formula & space group & theory & energy of formation [eV per atom] \\
\hline
LaNb2N3 & Immm & r2SCAN & -1.40 \\
SrGaWO5 & C2/c & r2SCAN+U & -2.53 \\
CrSrBa2N4 & Pmmn & r2SCAN & -0.96 \\
Ra3OsO6 & I4/m & r2SCAN & -2.24 \\